DFT results

According to r²SCAN+rVV10, the reaction Si-O + HCl → Si-Cl + H-O of one molecule with one Si-O bond in porous organosilicate glass (SiCOH) with two methyl groups to three Si (modelled as Si27C18O45H54) (at one 1.62 Å bond picked as typical, with the attacked Si bonded to 3 O and 1 C, and the leaving O to 2 Si at an angle of 141° to the bond, with the molecule beside it, before it reacts) (remark: the glass is a bond-switching model) has a separation between the Si under attack and the departing O of 1.64 Å, a separation between the Si under attack and the incoming molecule's Cl of 4.11 Å, an interatomic distance between the reacting molecule's Cl and the migrating H of 1.30 Å and an O(leaving)–H(transferred) distance of 1.91 Å.
At the r²SCAN+rVV10 level, the reaction Si-O + H2O → Si-OH + H-O of one molecule with one Si-O bond in SiO$_2$ (amorphous, low density) (at one 1.61 Å bond picked as typical, with the attacked Si bonded to 4 O, and the leaving O to 2 Si at an angle of 146° to the bond, in the product) (remark: the glass is a bond-switching model) shows a separation between the Si under attack and the departing O of 3.47 Å, a separation between the Si under attack and the incoming molecule's O of 1.63 Å, an interatomic distance between the reacting molecule's O and the migrating H of 1.69 Å and an O(leaving)–H(transferred) distance of 0.98 Å.
According to r²SCAN+rVV10, the reaction Si-O + HCl → Si-Cl + H-O of one molecule with one Si-O bond in methyl-terminated OSG (SiCOH) with Me/Si = 1.0 (Si$_{22}$C$_{22}$O$_{33}$H$_{66}$ cell) (at one 1.61 Å bond picked as typical, with the attacked Si bonded to 3 O and 1 C, and the leaving O to 2 Si at an angle of 149° to the bond, with the molecule beside it, before it reacts) (remark: the glass is a bond-switching model) has a separation between the Si under attack and the departing O of 1.60 Å, a separation between the Si under attack and the incoming molecule's Cl of 4.20 Å, an interatomic distance between the reacting molecule's Cl and the migrating H of 1.31 Å and an O(leaving)–H(transferred) distance of 3.57 Å.
At the r²SCAN+rVV10 level, the reaction Si-O + HF → Si-F + H-O of one molecule with one Si-O bond in phosphosilicate glass (P/Si molar ratio 0.125, simulated as Si$_{32}$P$_4$O$_{74}$) (at one 1.61 Å bond picked as typical, with the attacked Si bonded to 4 O, and the leaving O to 2 Si at an angle of 162° to the bond, at the transition state) (remark: the glass is a bond-switching model; a higher saddle may lie on the way) shows a separation between the Si under attack and the departing O of 1.83 Å, a separation between the Si under attack and the incoming molecule's F of 1.85 Å, an interatomic distance between the reacting molecule's F and the migrating H of 1.47 Å and an O(leaving)–H(transferred) distance of 1.02 Å.